First-principles data

## bare anatase TiO2(101), surface O atom (bonded to 3 Ti, and to Ti of the adsorbate; 0.5 Å below the adsorbate-free surface's top heavy atom) beside the adsorbed product of the step Ti(OiPr)4 → Ti(OiPr)3* + OiPr*, coverage 0.86 per nm²
r2SCAN+rVV10 results
remark: the product may have lower forms
shortest O–Ti bond length: 2.01 Å
longest O–Ti bond length: 2.10 Å
d(O–Ti_ads): 2.12 Å